Simulation summary

* Hf4Mn2Fe3Co3 (R-3m): MACE-MPA-0 (machine-learned potential) mean atomic volume 14 Å^3/atom